ordered Na1.5Li0.5SrSe2 [Cm, #8]
functional: r²SCAN+rVV10
direction-averaged hole mass mh (harmonic mean): 0.713 m₀
formation energy referenced to the P-3m1 phases of Li2SrSe2 and Na2SrSe2: 15.14 meV/atom

CdMg4Se6Zn [P1, #1]
functional: optPBE-vdW
direction-averaged hole mass mh (harmonic mean): 0.431 m₀
formation energy referenced to the Cc phases of Mg2CdSe3 and Mg2ZnSe3: 2.497 meV/atom

CsScTe2 [C2/c]
functional: GAM
direction-averaged hole mass mh (harmonic mean): 1.168 m₀

SnPbSi2O8 [C2/m]
functional: r²SCAN+rVV10
direction-averaged hole mass mh (harmonic mean): 1.437 m₀

Ca2PbSe3 [P-3m1]
functional: OFR2
direction-averaged hole mass mh (harmonic mean): 0.353 m₀

BeCd5Te6 [R3, #146]
functional: GLLB-SC
direction-averaged hole mass mh (harmonic mean): 0.289 m₀

OSbYZn [P4/nmm, #129]
functional: r²SCAN
direction-averaged hole mass mh (harmonic mean): 0.311 m₀

AgBa2LiP2 [P-6m2, #187]
functional: r²SCAN
direction-averaged hole mass mh (harmonic mean): 0.190 m₀

In2O6Sr3 [I4/mmm, #139]
functional: PBEsol
direction-averaged hole mass mh (harmonic mean): 0.883 m₀

ordered Sc0.25Ga0.5Al0.25N [Cmmm, #65]
functional: PBEsol
remark: doubtful
direction-averaged hole mass mh (harmonic mean): 0.426 m₀

Sr2YSbO6 [C2/m]
functional: TASK
remark: doubtful
direction-averaged hole mass mh (harmonic mean): 2.251 m₀

GeMgN2 [R3m, #160]
functional: TPSS
remark: doubtful: the gap is so narrow that the bands may be inverted
direction-averaged hole mass mh (harmonic mean): 0.311 m₀

O2Pd [R-3m, #166]
functional: LDA+U
direction-averaged hole mass mh (harmonic mean): 8.612 m₀

OsP4Ru [P2/m, #10]
functional: OFR2
direction-averaged hole mass mh (harmonic mean): 0.393 m₀

Cd2Cs2Po2S [C2/m, #12]
functional: PBEsol
direction-averaged hole mass mh (harmonic mean): 0.339 m₀
modulus of rigidity (Hill average): 8.15 GPa
aggregate Young's modulus Y (VRH): 20.92 GPa
VRH Poisson's ratio: 0.283
polycrystalline longitudinal elastic wave velocity vl: 2.144 km s⁻¹

Cl6PbRbSb [P312, #149]
functional: BLYP
direction-averaged hole mass mh (harmonic mean): 3.261 m₀